Computed values

hybrid DFT (HSE06) gives a (011)-oriented surface of sodium titanium chloride Na2TiCl4 [Pbam] (top layer NaCl, then Cl, from the bulk band edges) an E_vac − E_VBM of 4.62 eV. DFT (r2SCAN) gives the (010) surface of GeO2 [Pna21] (ending in O over Ge, O and O, from the bulk band edges) an E_vac − E_VBM of 9.76 eV. hybrid DFT (HSE06) predicts that CaZn(CO3)2(0001) surface [R-3] (top layer half a layer of Zn, then CO3, from the bulk band edges) has an E_vac − E_VBM of 7.53 eV. DFT (r2SCAN) predicts that a (11-1)-oriented surface of Y2O2(O2) [C2/m] (top layer O, then O and Y, from the bulk band edges) has an E_vac − E_VBM of 5.84 eV.